Q: What does AM05 give for GaAlRu4La4 (space group No. 5) ((100) biaxial strain, ε = +1.2%)?
A: The calculated band gap is 0.0 eV.

Q: What does DFT (PBEsol) give for GaCuMg4 (space group No. 97) (under 2 GPa)?
A: The reflectance at 589 nm is 82.07 %, the refractive index at 589 nm is 1.453, the extinction coefficient at 589 nm is 5.138, the refractive index at 193 nm is 0.307 and the extinction coefficient at 193 nm is 1.636.

Q: What does DFT (r2SCAN) give for Fe5Si (space group No. 164)?
A: The density of states within about 0.2 eV of the Fermi level is 0.638 states/eV per atom, the spin polarisation near the Fermi level is -45.94 % and the largest spin moment on one atom is 2.671 μB.

Task: estimate the DFT (PBEsol) result for MgGeN2 (space group R-3m).
Answer: lowest optical phonon at the zone centre (negative if imaginary) 213.7 cm⁻¹

Task: estimate the DFT (r2SCAN) result for PtCo4Ti3 (space group No. 166).
Answer: calculated band gap 0.0 eV

Task: estimate the PET-OMat-S (machine-learned potential) result for Co3Ni4 (space group R3) (remark: without LO-TO splitting).
Answer: top optical phonon 270 cm⁻¹

Q: What does HSE06+D3(BJ) give for C7H5Br2NO2 (space group No. 2) (under 2 GPa) (remark: doubtful)?
A: The mean electron mass is 4.27 electron masses.

Task: estimate the MACE-MPA-0 (machine-learned potential) result for SnCd4O5 (space group No. 139).
Answer: elastic constant C44 31.40 GPa, Poisson's ratio (Hill average) 0.360, longitudinal speed of sound in a polycrystal 4.479 km/s, transverse speed of sound in a polycrystal 2.097 km/s and elastic Debye temperature 290.0 K

Task: estimate the DFT (PBEsol) result for SnZn6Sc6Si2 (space group No. 12).
Answer: volume 17 Å³ per atom

Task: estimate the EV93 result for Ga2S2Te (space group I41md) (-3% biaxial strain in the (110) plane) (remark: doubtful).
Answer: hole mass (harmonic mean over directions) 0.654 m_e

Task: estimate the DFT (r2SCAN) result for In3B5P6As2 (space group No. 160) (remark: doubtful: it includes the strain energy of another functional's geometry).
Answer: energy of formation 0.0 eV per atom

Task: estimate the mBJ result for SrSn2Se3 (space group Immm) (+2.4% uniaxial strain along [010]).
Answer: calculated smallest direct gap 1.105 eV

Task: estimate the DFT (PBEsol) result for TaAs (space group No. 194) (remark: doubtful: the cell is unstable against strain in DFT).
Answer: elastic constant C11 168.5 GPa, elastic constant C12 191.1 GPa, elastic constant C13 30.09 GPa, elastic constant C33 382.2 GPa and elastic constant C44 6.56 GPa

Task: estimate the DFT (r2SCAN) result for AlInPSb (space group No. 11) ((001) biaxial strain, ε = +2%).
Answer: volume 24 Å³ per atom

Q: What does r²SCAN+rVV10 give for Sc4PtCu2Ga (space group R-3m)?
A: The energy of formation is -0.7 eV per atom.

Task: estimate the DFT (r2SCAN) result for antiperovskite SnCa3O (space group No. 221) (ε_[111] = +1.5%, uniaxial).
Answer: energy relative to the unstrained cell 1.820 meV/atom and uniaxial stress, positive in tension 1.856 GPa

Q: What does DFT (r2SCAN) give for Cd2SrH6 (space group No. 12)?
A: The hole mass (harmonic mean over directions) is 0.450 m_e.

Task: estimate the PBEsol+D3(BJ) result for C12H4N2Se2 (space group No. 2) (at the lattice parameters of C12H4N2S2).
Answer: calculated smallest direct gap 0.315 eV

Q: What does DFT (PBEsol) give for Cd3SbBr3 (space group No. 221) ((111) biaxial strain, ε = -3.6%)?
A: The reflectance at 589 nm is 28.78 %, the refractive index at 589 nm is 2.886, the extinction coefficient at 589 nm is 1.053, the refractive index at 193 nm is 1.426 and the extinction coefficient at 193 nm is 1.352.

Task: estimate the r²SCAN+D3(BJ) result for C10H2CuF12O4 (space group No. 2) (under 2 GPa).
Answer: lowest optical phonon at the zone centre (negative if imaginary) 39.37 cm⁻¹

Q: What does DFT (r2SCAN) give for AgAuIn4 (space group P-6m2)?
A: The volume is 23 Å³ per atom.

Q: What does DFT (r2SCAN) give for La4O3 (space group No. 139) ((001) biaxial strain, ε = -0.5%)?
A: The lattice constant a is 5.103 Å, the lattice constant c is 10.61 Å, the density is 7.258 g/cm³, the mean distance to the nearest neighbour is 2.553 Å, the shortest distance from La to its first shell of neighbours is 2.552 Å and the longest distance from La to its first shell of neighbours is 2.652 Å.

Task: estimate the TM result for Mo4Cr3WMn4In4 (space group P-43m) (remark: doubtful).
Answer: density of states within about 0.4 eV of the Fermi level 0.773 states/eV per atom, spin polarisation near the Fermi level -52.26 % and largest spin moment on one atom 1.702 μB

Task: estimate the DFT (r2SCAN) result for LaCoAs (space group I41md) (on the lattice of LaPtAs).
Answer: bulk modulus 65 GPa